First-principles data

formula	case	functional	I-Hf bond distance [Å]	distance from adsorbate I to the bonded surface Ti atom [Å]	perpendicular height above the outermost heavy atom of the adsorbate-free substrate [Å]
TiO2(101) (anatase, clean surface)	I atom (bonded to Hf, and to Ti of the surface; one of 3 alike) of intact adsorbed HfI4, areal coverage of 0.86 per square nanometer	r2SCAN+rVV10	2.94	2.82	2.0